According to LC-ωPBE-D3(BJ)/SMD//B3LYP-D4, the attack of water on Si(OH)3-OSn(OH)3 (a cluster representing tin silicate) that breaks the Si–O bond in aqueous solution (+3 explicit H2O, pure H2O, associative) (remark: this method missed its lab check; includes the metal's uptake of water; the metal may hold too few waters; forms with a further bridge, which can be much lower, were left out) has a Gibbs energy change from the separated reactants to the first intermediate (adduct) at 25 °C of 24.0 kJ/mol, a ΔG(separated reactants → TS2) at 25 °C (H transfer) of 18.3 kJ/mol, a relative free energy at 25 °C of the adduct formed as the second intermediate, with the sum of the isolated reactants set to zero of 4.3 kJ/mol and a Gibbs free energy change from the isolated reactants to transition state 3 (silicon–oxygen bond scission) at 25 °C of 16.2 kJ/mol.
At the ωB97M-V/C-PCM//B3LYP-D4 level, cleavage by HF with H3O⁺ of the Si-O bond in the phosphosilicate-glass model cluster SiF3-OPO(OH)2, in aqueous solution (explicit solvation by 3 extra waters, 1 molar etchant in preassociated form, associative channel) (remark: this method missed its lab check) shows a Gibbs energy change from the separated reactants to the first intermediate (adduct) at 25 °C of -17.2 kJ/mol.
At the LC-ωPBE-D3(BJ)/SMD//B3LYP-D4 level, the wet-etch step in which HBr in water breaks the Ga-P bond of the GaP cluster model GaCl2(H2O)-PH2 (extra explicit H2O: 3, etchant: 1 mol/L, preassociated, pathway: metal binds incoming ligand first) (remark: this method missed its lab check; includes the metal's uptake of water; the metal may hold too few waters) shows a Gibbs free energy of Int-1 referenced to reactants at infinite separation, bond whole, no new group besides water on the metal, T = 25 °C of -9.4 kJ/mol.
At the ωB97M-V/SMD//B3LYP-D4 level, the aqueous Ge(OH)3-OSiH3 + HF reaction (Ge–O cleavage, SiGe oxide cluster model) (with 1 more explicit water and 1 M etchant, adduct-forming associative path) (remark: this method missed its lab check; a structure keeps a stray imaginary mode) shows a Gibbs energy change from the separated reactants to the first intermediate (adduct) at 25 °C of 4.9 kJ/mol.
At the PBE0-D3(BJ)/SMD//B3LYP-D4 level, the aqueous cleavage of the Al-N bond of Al(OH)2(H2O)-NHAl(OH)2(H2O) (a cluster model of AlN) by HF2⁻ (3 further explicit waters, etchant at 1 mol/L, a path on which the metal first binds the new group) (remark: this method missed its lab check; includes the metal's uptake of water; the metal may hold too few waters; forms with a further bridge, which can be much lower, were left out) shows a ΔG(INT1) at 25 °C relative to separated reactants (scissile bond intact, incoming non-water ligand coordinated to the metal) of -28.1 kJ/mol and a ΔG_TS2 relative to the free reactants (Al-F bond forming, T = 25 °C) of -13.4 kJ/mol.
At the r2SCAN-D4/SMD//B3LYP-D4 level, the aqueous cleavage of the Si-N bond of Si(NHSiH3)(OH)2-NHSiH3 (a cluster model of silicon nitride) by HF2⁻ (3 further explicit waters, etchant at 1 mol/L, associative path) (remark: this method missed its lab check) shows a Gibbs energy change from the separated reactants to the first intermediate (adduct) at 25 °C of 18.6 kJ/mol, a Gibbs free energy of TS2 (2 H transfers) relative to the separated reactants at 25 °C of 36.1 kJ/mol, a relative free energy at 25 °C of the adduct formed as the second intermediate, with the sum of the isolated reactants set to zero of -2.4 kJ/mol and a Gibbs free energy of the third intermediate (adduct) relative to the separated reactants at 25 °C of -2.7 kJ/mol.
According to PBE0-D3(BJ)/SMD//B3LYP-D4, the cleavage of the Si–O bond by aqueous F⁻ in the SiF3-OSiH3 cluster model of SiO2 (microsolvated by 2 extra waters, 1 mol/L etchant, associative route) (remark: this method missed its lab check) has a Gibbs energy change from the separated reactants to the first intermediate (adduct) at 25 °C of -40.0 kJ/mol, a ΔG_TS2 relative to the free reactants (Si-O bond forming, T = 25 °C) of -18.7 kJ/mol, a relative free energy at 25 °C of the adduct formed as the second intermediate, with the sum of the isolated reactants set to zero of -23.0 kJ/mol, a ΔG(TS3, 2 H transfers) vs. separated reactants at 25 °C of 6.6 kJ/mol, a Gibbs free energy of the third intermediate (adduct) relative to the separated reactants at 25 °C of -4.8 kJ/mol and a Gibbs free energy of the fourth transition state (Si-O bond cleavage) relative to the separated reactants at 25 °C of -5.3 kJ/mol.